Compound; Space group; Case; Method; Remark; Result
hexagonal GaN; -; (Li_Ga + Mn_Ga) complex, charge +1, spin 1/2, about Cs symmetry, nucleus: Ga with 4 N at 1.92 to 2.00 Å, 3.17 Å from the atom with the most spin, mean of 2 alike; hybrid DFT (HSE06); "the ground state is unsure; may not be the lowest state of this charge; may be spin-contaminated"; "quadrupole coupling eQVzz/h of ⁶⁹Ga 24.5 MHz; field-gradient asymmetry η 0.39; net spin on the atom (in its Voronoi cell) 0.010 electrons; net s spin on the atom (in its PAW sphere) 0.004 electrons; net p spin on the atom (in its PAW sphere) 0.007 electrons"
β-Ga2O3; C2/m; C on O's site next to Si on Ga's site, charge 0, spin 1/2, on the Ga site with 4 O at a mean 1.84 Å and the O site with 3 Ga at a mean 1.87 Å, about C1 symmetry, nucleus: Ga with 1 C at 1.94 Å and 5 O at 1.98 to 2.20 Å, 1.94 Å from the atom with the most spin; hybrid DFT (HSE06); -; "quadrupole coupling eQVzz/h of ⁶⁹Ga -52.2 MHz; field-gradient asymmetry η 0.39; net spin on the atom (in its Voronoi cell) 0.002 electrons; net s spin on the atom (in its PAW sphere) -0.010 electrons; net p spin on the atom (in its PAW sphere) -0.004 electrons; net d spin on the atom (in its PAW sphere) 0.008 electrons"